4H-SiC (space group P6₃mc) in which N replaces 2.08% of the Si atoms (1.0×10²¹ cm⁻³), ordered array of neutral impurities on hexagonal (h) sites, 4 nearest-neighbor C, pure host's r2SCAN lattice, local symmetry 3m, spin-orbit coupling neglected by TASK on r2SCAN geometries (remark: not checked against measurements; another form is close in energy, and other methods may prefer it) -> ΔE_V on doping (host-core aligned) -0.007 eV, Bloch character retained by the valence band edge 97 %, nitrogen character of the valence band edge 0.3 %, VBM exchange splitting ΔE_ex (minority − majority) 0.023 eV, E_C(doped) − E_C(undoped) with the host cores aligned 0.052 eV, unfolded weight at the conduction band edge E_c 95 %
InAs (space group F-43m) doped with 2.8×10²⁰ cm⁻³ Sn occupying 1.56% of the In sublattice, ordered neutral dopants, r2SCAN+rVV10 lattice parameters of the pristine host, spin-orbit coupling neglected by r2SCAN (remark: not checked against measurements) -> ΔE_V on doping (host-core aligned) -0.021 eV, Bloch character retained by the valence band edge 99 %, tin character of the valence band edge 0.2 %, E_C(doped) − E_C(undoped) with the host cores aligned -0.053 eV, unfolded weight at the conduction band edge E_c 98 %, projection of the CBM state onto Sn 1.4 %
2H-MoTe2 (P63/mmc) doped on the Mo site to Nb/(Nb + Mo) = 12.5% (1.6×10²¹ cm⁻³), layered bulk crystal, periodic neutral dopants, pristine r2SCAN+rVV10 cell, no SOC by TASK on r2SCAN+rVV10 geometries (remark: not checked against measurements) -> ΔE_V on doping (host-core aligned) 0.149 eV, Bloch character retained by the valence band edge 94 %, niobium character of the valence band edge 9.2 %, VBM exchange splitting ΔE_ex (minority − majority) 0.018 eV, E_C(doped) − E_C(undoped) with the host cores aligned 0.077 eV, unfolded weight at the conduction band edge E_c 93 %
SiGe (space group F-43m) doped with 7.3×10²⁰ cm⁻³ P occupying 3.12% of the Ge sublattice, atomically ordered alloy, neutral dopants on a regular lattice, r2SCAN cell of the dopant-free crystal, SOC off by HSE06 on r2SCAN geometries (remark: not checked against measurements) -> ΔE_V on doping (host-core aligned) -0.058 eV, Bloch character retained by the valence band edge 98 %, phosphorus character of the valence band edge 1.2 %, E_C(doped) − E_C(undoped) with the host cores aligned -0.076 eV, unfolded weight at the conduction band edge E_c 97 %, projection of the CBM state onto P 3.8 %
ZnO (P63mc) at a doping level of 1.2×10²¹ cm⁻³ (2.78% substitution of Zn by Sc), periodic dopants in the neutral charge state, lattice vectors of the r2SCAN-relaxed undoped host, spin-orbit effects omitted by HSE06 on r2SCAN geometries (remark: not checked against measurements) -> ΔE_V on doping (host-core aligned) -0.032 eV, Bloch character retained by the valence band edge 90 %, scandium character of the valence band edge 0.1 %, E_C(doped) − E_C(undoped) with the host cores aligned -0.104 eV, unfolded weight at the conduction band edge E_c 99 %, projection of the CBM state onto Sc 1.1 %
4H-SiC (space group P6₃mc) in which B replaces 2.08% of the C atoms (1.0×10²¹ cm⁻³), periodically repeated neutral dopants, k site coordinated by 4 Si, r2SCAN lattice constants of the pristine host, site symmetry 3m, no SOC by TASK on r2SCAN geometries (remark: not checked against measurements; another form is close in energy, and other methods may prefer it) -> ΔE_V on doping (host-core aligned) 0.223 eV, Bloch character retained by the valence band edge 74 %, boron character of the valence band edge 11 %, VBM exchange splitting ΔE_ex (minority − majority) 0.052 eV, E_C(doped) − E_C(undoped) with the host cores aligned 0.071 eV, unfolded weight at the conduction band edge E_c 99 %
ZnO (P63mc) with Si on 6.25% of the Zn sites (2.6×10²¹ cm⁻³), periodic array of neutral dopants, at the undoped r2SCAN lattice, no spin-orbit coupling by r2SCAN (remark: not checked against measurements) -> ΔE_V on doping (host-core aligned) -0.032 eV, Bloch character retained by the valence band edge 67 %, silicon character of the valence band edge 0.0 %, E_C(doped) − E_C(undoped) with the host cores aligned -0.334 eV, unfolded weight at the conduction band edge E_c 93 %, projection of the CBM state onto Si 2.9 %
R3m-phase InGaZnO4 doped on the In site at Ce/(Ce + In) = 25 at.% (3.1×10²¹ Ce atoms/cm³), layered Ga/Zn ordering, periodically repeated neutral impurities, r2SCAN lattice of the pure host crystal, spin-orbit coupling not included by LAK on r2SCAN geometries (remark: not checked against measurements; dopant states pin the Fermi level, so the carrier count is an estimate) -> ΔE_V on doping (host-core aligned) -0.001 eV, Bloch character retained by the valence band edge 98 %, cerium character of the valence band edge 0.2 %, VBM exchange splitting ΔE_ex (minority − majority) 0.001 eV, E_C(doped) − E_C(undoped) with the host cores aligned 0.318 eV, unfolded weight at the conduction band edge E_c 87 %